First-principles data

NbSe2 in P63/mmc, neutral Nb vacancy, 24-atom cell by PBE+D3(BJ) → average outward displacement of the defect's nearest neighbors -0.021 Å, largest host-atom relaxation distance 0.078 Å
Ta5As4 in I4/m, No. 87, neutral tantalum vacancy (13-fold site), calculated in a cell of 27 atoms by GGA-PBEsol → average outward displacement of the defect's nearest neighbors -0.024 Å, largest host-atom relaxation distance 0.135 Å
Ga2AlAs3 in P3m1, No. 156, neutral arsenic vacancy (next to 4 Ga), calculated in a cell of 24 atoms by GGA-PBE → average outward displacement of the defect's nearest neighbors -0.155 Å, largest host-atom relaxation distance 0.550 Å
FeCoNi in P3m1, No. 156, neutral iron vacancy, calculated in a cell of 27 atoms by GGA-PBE → average outward displacement of the defect's nearest neighbors -0.032 Å, largest host-atom relaxation distance 0.059 Å
Re3MoO12 in P4/mmm, neutral O vacancy (site 1 of 4), 32-atom cell by r²SCAN → average outward displacement of the defect's nearest neighbors 0.186 Å, largest host-atom relaxation distance 0.204 Å
In2GaAs3 in Cm, neutral As-on-Ga antisite, under -1% of biaxial strain in the (001) plane, 30-atom cell by GGA-PBE → average outward displacement of the defect's nearest neighbors 0.096 Å, largest host-atom relaxation distance 0.168 Å
TiTaNbC3 in I4mm, No. 107, neutral carbon vacancy (next to 1 Nb, 4 Ta and 1 Ti), calculated in a cell of 30 atoms by r²SCAN → average outward displacement of the defect's nearest neighbors 0.087 Å, largest host-atom relaxation distance 0.100 Å
Cs2PdCl4 in P4/mmm, No. 123, neutral palladium vacancy, calculated in a cell of 28 atoms by GGA-PBEsol → average outward displacement of the defect's nearest neighbors 0.329 Å, largest host-atom relaxation distance 0.329 Å